First-principles data

Q: What does HSE06 give for NbRh2Hg [No. 139] (biaxially strained by +1% in the (001) plane)?
A: The volume is 15.9 Å³/atom.